DFT results

Task: estimate the r²SCAN+U result for BaCrF₄ (Fddd, No. 70).
Answer: calculated E_gap 3.19 eV

Task: estimate the r²SCAN+rVV10 result for KNaMn₂O₄ (C2/m, No. 12).
Answer: volumetric mass density 4.22 g/cc, decomposition energy ΔEd (compound minus competing phases) 13 meV per atom and atomization energy per atom 4.61 eV per atom

Q: What does DFT-r2SCAN give for Np3Rh3Ga8 (Imm2)?
A: The volumetric mass density is 10.40 g/cc, the decomposition energy ΔEd (compound minus competing phases) is 14 meV per atom, the atomization energy per atom is 4.37 eV per atom and the N(EF) is 0.47 per eV per atom.

Task: estimate the DFT-r2SCAN result for La₃HfBi₅ (P6₃/mcm, No. 193).
Answer: volumetric mass density 9.85 g/cc, decomposition energy ΔEd (compound minus competing phases) -36 meV per atom, atomization energy per atom 4.25 eV per atom and N(EF) 0.326 per eV per atom

Task: estimate the r²SCAN+rVV10 result for KCo₂TeO₆ (P6₃22, No. 182).
Answer: volume per atom 14.3 Å3/atom

Q: What does DD-r²SCANH with spin-orbit coupling give for MgHfN2 (I41/amd)?
A: The calculated E_gap is 1.96 eV.

Q: What does GW (G0W0 from r²SCAN) give for NaInTe₂ (I-42d, No. 122) (start: r²SCAN)?
A: The calculated E_gap is 2.57 eV.

Q: What does DFT-HSE06 give for KLa3GeS3 (R3m)?
A: The calculated min. direct gap is 0.30 eV.